First-principles data

At the DFT-LDA level, Fe2GaPrSb (space group I4mm) (remark: doubtful) shows an enthalpy of formation of -0.4 eV/atom.
According to GGA-PBE, the (110) surface of galena (PbS) (space group Fm-3m) (10.6 Å film) has a surface energy σ of 0.5 J/m2.
At the GGA-PBEsol level, ordered Cs0.25Rb0.75H (space group Pm-3m) shows an average volume per atom of 27 A^3/atom.
According to WC, fcc Th (110) (d_slab = 5.3 Å) (remark: doubtful: it includes the strain energy of another functional's geometry) has a surface energy σ of 1.4 J/m2.